Calculated properties

Q: What does HISS give for O incorporated on the S sublattice in ordered Cs1.5K0.5S [P-4m2, no. 115] (on 1 of 8 sublattice sites)?
A: The theoretical widest gap near the Fermi level is 2.987 eV and the theoretical gap between filled and empty levels is 2.987 eV.

Task: estimate the r2SCAN meta-GGA result for F8NiY2(001) [C2/m, no. 12] (film thickness 8.6 Å).
Answer: surface energy 0.77 J/m2

Q: What does HSE06 hybrid DFT give for a (010)-oriented film of La2OS2 (thickness: approx. 8 Å, indexing: ordered cell, substitution: Se for outermost S)?
A: The theoretical smallest direct gap is 2.520 eV.

Task: estimate the MACE-MPA-0 (machine-learned potential) result for Ir3Zn(11-20) [P-6m2, no. 187] (film thickness 5.4 Å).
Answer: surface energy 2.31 J/m2